ZrSi2C3 (space group I-4m2) | r2SCAN meta-GGA (remark: doubtful) | reciprocal of the direction-averaged inverse hole effective mass: 0.625 mₑ
stannite copper zinc germanium sulfide (space group I-42m), at a pressure of 4 GPa | DFT (PBEsol) | reciprocal of the direction-averaged inverse hole effective mass: 0.306 mₑ
B3PAsSb (space group P3m1) | DFT-LDA | reciprocal of the direction-averaged inverse hole effective mass: 0.259 mₑ | Hill-averaged shear modulus GH: 122.2 GPa | E_VRH: 282.1 GPa | elastic modulus C11: 308.0 GPa | elastic modulus C12: 54.95 GPa
TiHf2Pb3O9 (space group P4/mmm) | DFT (PBE) (remark: doubtful) | reciprocal of the direction-averaged inverse hole effective mass: 0.475 mₑ